{"formula": "SiO2", "sg": "I4/mmm", "case": "+1.5% biaxial strain in the (001) plane, other dimensions held", "xc": "r2SCAN meta-GGA", "mean nearest-neighbour distance [Å]": 1.617, "shortest O nearest-neighbour distance [Å]": 1.615, "maximum distance from O to its first-shell neighbors [Å]": 1.622}
{"formula": "Mg₂YPO₆", "sg": "Cc, monoclinic", "case": "lattice parameters set to Mg₂YVO₆ values", "xc": "DFT (PBE)", "mean nearest-neighbour distance [Å]": 1.781, "mean P-site bond distance (CN = 6) [Å]": 2.054}
{"formula": "Bi2Te2Se", "case": "sheet, +1% biaxial strain in its plane", "xc": "DFT (PBE)", "mean nearest-neighbour distance [Å]": 3.054, "thickness between the outermost atoms [Å]": 7.357, "shortest Bi nearest-neighbour distance [Å]": 2.916, "maximum distance from Bi to its first-shell neighbors [Å]": 3.286}
{"formula": "berlinite (AlPO4)", "sg": "P3121", "case": "-1.6% biaxial strain in the (11-20) plane", "xc": "r2SCAN meta-GGA", "remark": "doubtful", "mean nearest-neighbour distance [Å]": 1.559, "lattice strain Δd/d0 of the (112̄0) planes [%]": 0.665}
{"formula": "Pt7Rh", "sg": "Amm2", "case": "on the lattice of Ru7Rh", "xc": "DFT (PBEsol)", "mean nearest-neighbour distance [Å]": 2.617, "mean Pt-site bond distance (CN = 12) [Å]": 2.664}
{"formula": "cubic perovskite lanthanum aluminate", "case": "biaxially strained by +1% in the (001) plane, cell otherwise fixed", "xc": "DFT (PBEsol)", "mean nearest-neighbour distance [Å]": 2.050, "shortest Al nearest-neighbour distance [Å]": 1.884, "maximum distance from Al to its first-shell neighbors [Å]": 1.902}
{"formula": "bismuth telluride (Bi₂Te₃)", "case": "sheet, in-plane strain: +2%, biaxial", "xc": "DFT (PBE)", "mean nearest-neighbour distance [Å]": 3.142, "thickness between the outermost atoms [Å]": 7.414, "shortest Bi nearest-neighbour distance [Å]": 3.102, "maximum distance from Bi to its first-shell neighbors [Å]": 3.303}
{"formula": "SnGe₃", "sg": "P3m1, trigonal", "case": "+1% uniaxial deformation along [0001], cell otherwise fixed", "xc": "DFT-LDA", "mean nearest-neighbour distance [Å]": 2.514, "shortest Ge nearest-neighbour distance [Å]": 2.453, "maximum distance from Ge to its first-shell neighbors [Å]": 2.640}
{"formula": "Sr2LuNbO6", "sg": "Amm2", "case": "on the lattice of Sr2ScNbO6", "xc": "DFT-LDA", "mean nearest-neighbour distance [Å]": 2.067, "mean Lu-site bond distance (CN = 6) [Å]": 2.052}
{"formula": "NbWS4", "sg": "P-6m2", "case": "+3% biaxial strain in the (0001) plane, other dimensions held", "xc": "PBE+D3(BJ)", "mean nearest-neighbour distance [Å]": 2.458, "shortest Nb nearest-neighbour distance [Å]": 2.471, "maximum distance from Nb to its first-shell neighbors [Å]": 2.471}
{"formula": "AuLiTe₄", "sg": "P2/c, monoclinic", "case": "lattice parameters set to AuAgTe₄ values", "xc": "DFT (PBEsol)", "mean nearest-neighbour distance [Å]": 2.684, "mean Li-site bond distance (CN = 6) [Å]": 2.928}
{"formula": "molybdenum disulfide (MoS₂)", "case": "sheet, lattice parameters set to MoSe₂ values", "xc": "DFT (PBEsol)", "mean nearest-neighbour distance [Å]": 2.423, "thickness between the outermost atoms [Å]": 3.037, "mean S-site bond distance (CN = 3) [Å]": 2.423}
{"formula": "Cs₄H₄Se₃SO₁₆", "sg": "P1, triclinic", "case": "strained +2.25% in shear between [100] and [010]", "xc": "DFT (PBEsol)", "mean nearest-neighbour distance [Å]": 1.620, "shortest S nearest-neighbour distance [Å]": 1.450, "maximum distance from S to its first-shell neighbors [Å]": 1.578}
{"formula": "aluminum sulfide (Al₂S₃)", "sg": "Cc, monoclinic", "case": "lattice parameters set to Ga₂S₃ values", "xc": "DFT (PBEsol)", "mean nearest-neighbour distance [Å]": 2.226, "mean Al-site bond distance (CN = 4) [Å]": 2.271}
{"formula": "hexagonal rubidium magnesium fluoride", "case": "biaxially strained by +2.4% in the (0001) plane, cell otherwise fixed", "xc": "DFT (PBEsol)", "mean nearest-neighbour distance [Å]": 2.205, "shortest Rb nearest-neighbour distance [Å]": 2.900, "maximum distance from Rb to its first-shell neighbors [Å]": 3.080}
{"formula": "CoTiO₂Br₂", "case": "sheet, +2% in-plane uniaxial strain perpendicular to the shortest lattice vector, other dimensions fixed", "xc": "DFT (PBEsol)", "mean nearest-neighbour distance [Å]": 2.143, "thickness between the outermost atoms [Å]": 5.341, "shortest Br nearest-neighbour distance [Å]": 2.383, "maximum distance from Br to its first-shell neighbors [Å]": 2.599}
{"formula": "In₂GaAlAs₄", "sg": "Cm, monoclinic", "case": "strained +3% in shear between [100] and [010]", "xc": "DFT (PBE)", "mean nearest-neighbour distance [Å]": 2.531, "shortest In nearest-neighbour distance [Å]": 2.645, "maximum distance from In to its first-shell neighbors [Å]": 2.679}
{"formula": "tetradymite-type Sb₂SeTe₂", "case": "strained +1.5% in shear between [112̄0] and [0001]", "xc": "PBE+D3(BJ)", "mean nearest-neighbour distance [Å]": 2.982, "shortest Te nearest-neighbour distance [Å]": 2.981, "maximum distance from Te to its first-shell neighbors [Å]": 2.989}
{"formula": "Cr2PSb", "sg": "P-6m2", "case": "on the lattice of Cr2PAs", "xc": "DFT (PBE)", "mean nearest-neighbour distance [Å]": 2.417, "mean Sb-site bond distance (CN = 6) [Å]": 2.569}
{"formula": "PtNiSi2", "sg": "Pmn21", "case": "-3% biaxial strain in the (001) plane, other dimensions held", "xc": "DFT (PBE)", "mean nearest-neighbour distance [Å]": 2.330, "shortest Pt nearest-neighbour distance [Å]": 2.327, "maximum distance from Pt to its first-shell neighbors [Å]": 2.787}
{"formula": "SnPbSe₂", "sg": "R3̄m, rhombohedral", "case": "biaxially strained by -3.6% in the (101̄0) plane, cell otherwise fixed", "xc": "DFT (PBEsol)", "mean nearest-neighbour distance [Å]": 2.906, "shortest Sn nearest-neighbour distance [Å]": 2.889, "maximum distance from Sn to its first-shell neighbors [Å]": 2.945}
{"formula": "VSi₅C₆", "sg": "P4̄m2, tetragonal", "case": "+2.25% uniaxial deformation along [001], cell otherwise fixed", "xc": "DFT (PBEsol)", "mean nearest-neighbour distance [Å]": 1.908, "shortest C nearest-neighbour distance [Å]": 1.900, "maximum distance from C to its first-shell neighbors [Å]": 1.955}
{"formula": "Ba₂ScNbO₆", "sg": "P4/mmm, tetragonal", "case": "+1% uniaxial deformation along [110], cell otherwise fixed", "xc": "r2SCAN meta-GGA", "mean nearest-neighbour distance [Å]": 2.179, "shortest Nb nearest-neighbour distance [Å]": 1.938, "maximum distance from Nb to its first-shell neighbors [Å]": 2.068}
{"formula": "SnP3", "sg": "R-3m", "case": "+4.5% uniaxial strain along [0001], other dimensions held", "xc": "DFT (PBE)", "mean nearest-neighbour distance [Å]": 2.356, "shortest Sn nearest-neighbour distance [Å]": 2.728, "maximum distance from Sn to its first-shell neighbors [Å]": 3.056}